Task: estimate the PBEsol+D3(BJ) result for the (001) facet of KLiCu$_{2}$Br$_{4}$ (I222) (12.5 Å thick film) (remark: doubtful: it includes the strain energy of another functional's geometry).
Answer: surface energy 0.24 J/m²

Q: What does r²SCAN+SOC give for the (10-10) surface of BaRh2In (R-3m) (4.0 Å film) (remark: doubtful: it includes the strain energy of another functional's geometry)?
A: The surface energy is 1.04 J/m².

Q: What does vdW-DF2 give for the (100) facet of Cu$_{2}$InAlSe$_{4}$ (I$\bar{4}$2m) (14.2 Å thick film) (remark: doubtful: it includes the strain energy of another functional's geometry)?
A: The surface energy is 0.49 J/m².

Q: What does LDA give for the (100) surface of La3Ni7Cu2 (C2/m) (12.3 Å film) (remark: doubtful: it includes the strain energy of another functional's geometry)?
A: The surface energy is 1.65 J/m².

Task: estimate the r2SCAN result for the (11-20) surface of Pt2NiGe4 (R-3m) (9.8 Å film) (remark: doubtful: the cells may differ in a second way, such as a distortion that only some of them made, so their differences needn't come from the stated change).
Answer: surface energy 1.03 J/m²

Q: What does HSE06 give for the (100) surface of Au5Cu4Ga2 (C2/m) (8.5 Å film) (remark: doubtful: it includes the strain energy of another functional's geometry)?
A: The surface energy is 1.14 J/m².

Task: estimate the r²SCAN+rVV10 result for the (101) facet of NiAuIn$_{4}$ (P4/mmm) (3.7 Å thick film).
Answer: surface energy 0.92 J/m²

Task: estimate the r2SCAN result for the (11-20) surface of CoCu3 (P-6m2) (6.2 Å film).
Answer: surface energy 1.94 J/m²

Task: estimate the LDA result for the (100) surface of ZrMoGe (Pnma) (3.5 Å film) (remark: doubtful: it includes the strain energy of another functional's geometry).
Answer: surface energy 2.68 J/m²

Task: estimate the PBEsol result for the (100) facet of Ti$_{3}$Co (Imm2) (7.1 Å thick film).
Answer: surface energy 2.30 J/m²

Q: What does PBEsol give for the (110) surface of MoIr3Al2 (P4/mmm) (10.2 Å film)?
A: The surface energy is 2.77 J/m².

Q: What does r2SCAN give for the (11$\bar{2}$0) facet of Li$_{2}$HCl (R$\bar{3}$m) (15.0 Å thick film)?
A: The surface energy is 0.30 J/m².

Task: estimate the HSE06 result for the (010) facet of La$_{3}$RuTe (C2/m) (8.6 Å thick film) (remark: doubtful: it includes the strain energy of another functional's geometry).
Answer: surface energy 0.73 J/m²

Task: estimate the HSEsol result for the (110) facet of Y$_{2}$PtAg (P4/mmm) (9.9 Å thick film) (remark: doubtful: it includes the strain energy of another functional's geometry).
Answer: surface energy 1.11 J/m²

Q: What does PET-OMAD-S+D3(BJ) (machine-learned potential) give for the (11$\bar{2}$0) facet of KScS$_{2}$ (R$\bar{3}$m) (7.6 Å thick film)?
A: The surface energy is 0.91 J/m².

Task: estimate the MACE-MPA-0 (machine-learned potential) result for the (0001) facet of TaNb$_{2}$Co$_{9}$ (R$\bar{3}$m) (18.5 Å thick film).
Answer: surface energy 2.25 J/m²

Task: estimate the r²SCAN+SOC result for the (0001) surface of RuRh3 (P63/mmc) (8.6 Å film).
Answer: surface energy 2.33 J/m²

Q: What does HSE06 give for the (110) facet of Ca$_{2}$LaRh (Cmcm) (3.7 Å thick film) (remark: doubtful: it includes the strain energy of another functional's geometry)?
A: The surface energy is 0.70 J/m².

Task: estimate the PBEsol result for the (11-20) surface of TiCrC (R3m) (8.9 Å film).
Answer: surface energy 3.12 J/m²

Q: What does r²SCAN+SOC give for the (001) facet of Ta$_{4}$In (I4/m) (3.5 Å thick film)?
A: The surface energy is 2.30 J/m².

Q: What does SOGGA give for the (110) facet of Sr$_{4}$AuGa (P4/mmm) (10.9 Å thick film) (remark: doubtful: it includes the strain energy of another functional's geometry)?
A: The surface energy is 0.53 J/m².

Task: estimate the SG4 result for the (100) facet of Rb$_{2}$AgBiCl$_{6}$ (I4/m) (11.0 Å thick film) (remark: doubtful: it includes the strain energy of another functional's geometry).
Answer: surface energy 0.16 J/m²

Task: estimate the N12 result for the (110) surface of MnPd4 (I4/m) (8.6 Å film) (remark: not the ground state; doubtful: it includes the strain energy of another functional's geometry).
Answer: surface energy 1.85 J/m²

Task: estimate the MEAM (force field) result for the (100) facet of MnCo$_{4}$Ni$_{8}$ (C2/m) (3.9 Å thick film).
Answer: surface energy 2.03 J/m²

Q: What does BLYP give for the (110) surface of MgSc2Zn (Fm-3m) (9.7 Å film) (remark: doubtful: it includes the strain energy of another functional's geometry)?
A: The surface energy is 0.88 J/m².

Q: What does r2SCAN give for the (100) facet of BaMgGa$_{3}$ (I$\bar{4}$m2) (13.5 Å thick film)?
A: The surface energy is 0.82 J/m².

Q: What does HISS+SOC give for the (001) facet of wolframite-type GaNbO$_{4}$ (9.9 Å thick film) (remark: doubtful: it includes the strain energy of another functional's geometry)?
A: The surface energy is 1.42 J/m².

Q: What does r2SCAN give for the (10$\bar{1}$0) facet of IrZnGa (P$\bar{6}$2m) (14.4 Å thick film)?
A: The surface energy is 1.49 J/m².

Task: estimate the MACE-MPA-0 (machine-learned potential) result for the (001) surface of CaSe2O5 (C2/c) (8.0 Å film).
Answer: surface energy 0.22 J/m²

Task: estimate the BEEF-vdW result for the (010) facet of CaMg$_{3}$Zn (P2$_{1}$/m) (6.4 Å thick film) (remark: doubtful: it includes the strain energy of another functional's geometry).
Answer: surface energy 0.73 J/m²

Task: estimate the PBEsol result for the (001) facet of CsRb$_{4}$I$_{5}$ (Immm) (13.0 Å thick film).
Answer: surface energy 0.17 J/m²

Task: estimate the PBEsol result for the (10$\bar{1}$1) facet of Ba$_{4}$Zn$_{2}$In (R$\bar{3}$m) (14.6 Å thick film).
Answer: surface energy 0.48 J/m²